At the RPBE//r²SCAN+rVV10 level, the reaction N2H4 → NHNH2* + H* (dissociative adsorption) on TiN(100) surface, no adsorbates or surface termination groups (1.16 nm² slab cell) (remark: r2SCAN+rVV10 missed its lab check on barriers; its electronic state is in doubt) shows a surface reaction barrier from the adsorbed reactant, E_act of 0.77 eV, a saddle-point energy relative to the separated reactants of 0.50 eV and a reverse barrier height Eb,rev of 0.02 eV.
According to r2SCAN meta-GGA, fluorine replacing carbon adjacent to scandium replacing silicon (FC–ScSi) in 4H-SiC (4H polytype, charge 0, C1 but nearly Cs symmetry, atom: the defect's F, with 1 Si and 1 Sc as neighbours) has an angle at the fluorine atom between its bonds to Si and Sc of 139 °.
At the rev-vdW-DF2//r²SCAN+rVV10 level, the reaction HBr(g) → HBr(surface, split or whole) on initially clean bixbyite Y2O3(111) after adsorption of 1.5 HBr/nm² (lateral cell area of 1.94 nm²) (remark: not checked against measurements) shows a cumulative average reaction energy up to this coverage, starting from zero of -3.18 eV and an interval-averaged reaction energy (coverage from 0.5/nm² to the current coverage) of -3.12 eV.
At the harmonic transition-state theory on rev-vdW-DF2 level, the reaction ZrCpCl3* + H* → ZrCl3* + CpH* on Al-terminated D023-ZrAl3(110) (remark: this method missed its lab check on barriers; only an estimate, as no saddle converged) shows a log10 of the forward rate coefficient in s⁻¹ per surface site at 200 °C, for unit coverages of the reactants of -8.1, a log10 of the forward rate coefficient in s⁻¹ per surface site at 300 °C, for unit coverages of the reactants of -4.5, a log10 of the forward rate coefficient in s⁻¹ per surface site at 400 °C, for unit coverages of the reactants of -2.0 and a log₁₀(k_−1/s⁻¹), reverse step, per site with θ = 1 for each reacting adsorbate, T = 300 °C of 1.9.
At the HSE06 on r²SCAN geometries level, a Zn atom (bonded to 4 O; 2.74 Å from the defect) at two interstitial H from a split H2 (charge 0; as one H on metal and a hydroxyl; the metals nearest to either H are Zn at 1.7 Å, Zn at 1.8 Å, In at 2.7 Å, Zn at 2.7 Å and Zn at 2.7 Å) in amorphous indium gallium zinc oxide with an atomic ratio of In:Ga:Zn = 5:1:6 (remark: such values missed their lab check; a learned potential made the glass) shows an electric quadrupole interaction constant C_Q(⁶⁷Zn) of 22.6 MHz.
At the r²SCAN on HSE06 geometries level, silicon replacing boron adjacent to a vacant boron site (SiB–VB) in h-BN [#194] (at the measured lattice, charge -3, spin 1/2, about C1 symmetry, nucleus: Si with 3 N at 1.69 to 1.80 Å, part of the defect and with the most spin) (remark: the isotropic part lacks core polarization) shows an isotropic part of the ²⁹Si hyperfine tensor of -748 MHz and an axial component b of the ²⁹Si hyperfine tensor (A∥ = a + 2b) of -58.1 MHz.
At the r2SCAN meta-GGA level, a Ga atom (bonded to 4 O; 2.55 Å from the defect) at interstitial H (charge -1; as a hydroxyl; nearest metals Ga at 2.5 Å, In at 2.6 Å, In at 2.7 Å, Zn at 2.8 Å and In at 2.8 Å) in amorphous indium gallium zinc oxide with an atomic ratio of In:Ga:Zn = 3:1:1 (remark: such values missed their lab check; a learned potential made the glass; it may ionize in a larger cell; metals trap two of the electrons, and in HSE06 such forms are almost never as stable as charge +1) shows a ⁷¹Ga C_Q of -22.8 MHz and an asymmetry parameter η of the electric field gradient tensor of 0.87.
At the r²SCAN on r²SCAN+rVV10 geometries level, an N atom (in C6H17N3Zr; bonded to 2 C and Zr; N-C 1.44 to 1.45 Å, N-Zr 2.04 Å; one of 2 alike) of the adsorbed product of the step O-Zr(NMe2)3* + H → O-Zr(NMe2)2(NMeCH2)* + H2 (earlier: Zr(NMe2)4 binds at O-H and loses NMe2 as HNMe2) on (101) face of alpha-cristobalite SiO2 carrying 4.9 hydroxyls per square nanometre as single silanols (surface concentration Γ = 0.61 nm⁻²) (remark: the product may have lower forms) shows a Q_Bader of N (ground state) of -1.30 e, a Bader charge of N with the core hole (hole charge included) of -1.21 e, an adsorbate's uptake of Bader electrons in response to core ionisation (overstates the charge transfer) of 0.12 and a max–min spread in initial-state N 1s chemical shifts among like atoms of 0.05 eV.
At the PBEsol on HSE06 geometries level, interstitial H (charge +1; 0.9 Å into the amorphous SiO2 from the interface; nearest its centre are H at 0.0 Å, O at 1.0 Å and O at 1.7 Å) in a stack of amorphous HfO2 on an amorphous SiO2 substrate (remark: atoms' shifts narrowly missed their lab check; one small model of the interface) shows a defect-induced ΔEB(O 1s) (initial state, averaged over 2 atoms 2.9 Å from the defect center, higher of 2 distinct values there) of 0.57 eV, a defect-induced initial-state Hf 4f core-level shift for one atom 3.0 Å from the defect center of 0.48 eV, a defect-induced initial-state Si 2p core-level shift for one atom 3.1 Å from the defect center of 0.52 eV, a defect-induced initial-state O 1s core-level shift for one atom 3.2 Å from the defect center of 0.27 eV, a defect-induced initial-state O 1s core-level shift for one atom 3.3 Å from the defect center of 0.21 eV and a defect-induced initial-state O 1s core-level shift for one atom 3.4 Å from the defect center of 0.40 eV.
According to HSE06-D3(BJ)//r²SCAN+rVV10 with a ωB97M-V cluster correction, the etch step H2O2(g) → H2O (near the surface, with no covalent bond to it) + O (on the site's own Si and its neighbour Si), with the surface's Si-Si parted (the first reaction of H2O2 near the Si-Si back bond of (*Si)(*SiH)SiF2; once the site has reacted with 1 HF) on Si(110) surface with each topmost Si atom bonded to one H atom (periodic slab with a lateral area of 1.25 nm²) (remark: not checked against measurements) has an adsorption energy E_ads before reaction (negative = exothermic) of -0.31 eV and an E(product) − E(separated reactants) of -5.74 eV.
According to r²SCAN+rVV10, a neutral S atom on Si's site in adsorbate-free Ge-terminated Si(001) surface with 2×1 periodicity (2.36 nm² slab cell) (remark: its electronic state is in doubt; the dopant has lost some of that site's bonds) has a mean S-host bond distance (S in the 6th atomic layer) of 2.33 Å.
At the HSE06 on r²SCAN+rVV10 geometries level, wurtzite-structure ZnO with 25% of its cation sites occupied by Be (-1% biaxially strained (0001) film, disorder represented by a single Zn36Be12O48 SQS, concerted polarization flip through the flat-layered hexagonal structure) (remark: not checked against measurements) shows a switching barrier Eb of 254.1 meV per formula unit.
According to LDA on r²SCAN+rVV10 geometries, the short-circuited Pt/o-Hf0.5Zr0.5O2/Pt heterostructure (polar Pca2_1 phase, all layers (111)-oriented) (6 cation planes thick, ordered alloy, fcc Pt strained to fit the film, abrupt single-domain model, polarization counted from cubic fluorite, with 1/2 N added for each outermost cation at its top interface) (remark: not checked against measurements; an electrode reconstructed; such voltages were far off in lab checks, mostly with the wrong sign) has a built-in bias Vbi (TE minus BE electron barrier, D = 0) of 0.09 V.
At the DFT (PBEsol) level, a single Mo atom adsorbed at the B step edge (triangular microfacet) of Zr(0001) (remark: the same calculation in r2SCAN+rVV10 missed its lab check on barriers; the adatom is metastable, as it's lower once it enters or rearranges the surface; it may sink or react before it hops) shows an activation energy for adatom hopping on the upper terrace of 0.182 eV and an edge-diffusion activation barrier at the lower step edge (hop mechanism) of 0.255 eV.
According to r²SCAN+rVV10, wurtzite GaN with Ca on 8.33% of the cation sites and Ti on 8.33% of the cation sites ((0001) film at 0% biaxial strain, one quasi-random Ga40Ca4Ti4N48 cell) (remark: not checked against measurements) has a thickness coupling coefficient kt² of 3.6 %.
According to HSE06 hybrid DFT, fluorine replacing oxygen adjacent to magnesium replacing zirconium (FO–MgZr) in monoclinic ZrO2 (charge 0, spin 1/2, on the O site with 3 Zr at a mean 2.09 Å, about C1 symmetry, nucleus: Zr with 7 O at 2.05 to 2.25 Å, 2.25 Å from the atom with the most spin) (remark: this charge is never the stable one; the isotropic part is numerically unsure by about 3 MHz; the isotropic part lacks core polarization) has an a_iso(⁹¹Zr) of 9.63 MHz.